DFT results

ordered Bi2Te0.5S2.5 [No. 62] by r2SCAN+rVV10 -> total magnetic moment per atom 0.00 μB per atom
AuGaZrO4 [No. 12] by r²SCAN -> total magnetic moment per atom 0.00 μB per atom
MgRu2Te5 [No. 36] by r2SCAN+rVV10 -> total magnetic moment per atom 0.00 μB per atom
FeCl2F [No. 71] by r2SCAN+U+rVV10 -> total magnetic moment per atom 0.00 μB per atom
Ga4Sb2O9 [No. 55] by r²SCAN -> total magnetic moment per atom 0.00 μB per atom
Fe2MoO6 [R3m] by r2SCAN+U -> total magnetic moment per atom 0.00 μB per atom
Cr2GeC [No. 166] by r²SCAN -> total magnetic moment per atom 0.00 μB per atom
Hf3P4 [No. 220] by r2SCAN+rVV10 -> total magnetic moment per atom 0.00 μB per atom